Task: estimate the DFT (PBEsol) result for Sn4CuPd2 (R-3m) (under 1 GPa) (remark: without LO-TO splitting).
Answer: top zone-centre optical mode 228 cm-1

Q: What does DFT (r2SCAN) give for Ni2HfSi2 (I4/mmm) (under uniaxial strain of -1% in the [001] direction)?
A: The length of lattice vector a is 3.739 angstrom, the c is 9.524 angstrom, the mass density is 8.780 g/cm³, the average nearest-neighbor distance is 2.369 angstrom, the minimum first-shell coordination distance d_min of Hf is 2.882 angstrom and the longest center-to-vertex distance in the Hf coordination polyhedron is 3.027 angstrom.